First-principles data

* Th₃Ru₂Al₄ (#189): DFT (r2SCAN) bulk elastic modulus 107 GPa
* Pr3Ni2B2N3 (I4/mmm): DFT (r2SCAN) bulk elastic modulus 160 GPa
* Ba₂Ni₂I (#187): DFT (r2SCAN) bulk elastic modulus 37 GPa
* Ca2Mg2CuAs3 (P63/mmc): r²SCAN+rVV10 bulk elastic modulus 62 GPa